Calculated properties

In4Se3S in R3m, -0.5% uniaxial strain along [11-20] | rVV10 | energy difference ΔE with respect to the unstrained lattice 0.121 meV/atom | uniaxial stress (+ tensile, − compressive) -0.255 GPa
rhombohedral Bi$_{2}$Se$_{3}$ in R-3m, -4.5% uniaxial strain parallel to [0001] | rVV10 | energy difference ΔE with respect to the unstrained lattice 6.999 meV/atom | uniaxial stress (+ tensile, − compressive) -1.685 GPa
IO$_{2}$F in Cc, (010)-plane biaxial strain: +3%, cell clamped out of plane | r2SCAN+D3(BJ) (remark: doubtful: it relaxed to a cell whose proportions differ from the given one's by over 8%) | energy difference ΔE with respect to the unstrained lattice 4.195 meV/atom | mean in-plane normal stress in the tension-positive convention 1.301 GPa
NaBrF$_{2}$ in P6$_{3}$/mmc, -1.5% uniaxial strain parallel to [0001] | LDA | energy difference ΔE with respect to the unstrained lattice 0.701 meV/atom | uniaxial stress (+ tensile, − compressive) -0.885 GPa
stannite Cu$_{2}$ZnSiTe$_{4}$ in I-42m, -1.2% isotropic strain within the (100) plane | PET-OMat-S+D3(BJ) (machine-learned potential) | energy difference ΔE with respect to the unstrained lattice 1.696 meV/atom | mean in-plane normal stress in the tension-positive convention -0.869 GPa
InAl$_{2}$B$_{2}$N$_{5}$ in Imm2, -1.5% uniaxial strain parallel to [001] | r2SCAN | energy difference ΔE with respect to the unstrained lattice 2.268 meV/atom | uniaxial stress (+ tensile, − compressive) -5.188 GPa
GeC in P-6m2, -3% biaxial strain in the (0001) plane | r2SCAN | energy difference ΔE with respect to the unstrained lattice 36.62 meV/atom | mean in-plane normal stress in the tension-positive convention -16.87 GPa
Sc$_{3}$CoAl$_{3}$Ge$_{2}$ in P-62m, +1% isotropic strain within the (10-10) plane | SevenNet-l3i5 (machine-learned potential) | energy difference ΔE with respect to the unstrained lattice 1.688 meV/atom | mean in-plane normal stress in the tension-positive convention 1.575 GPa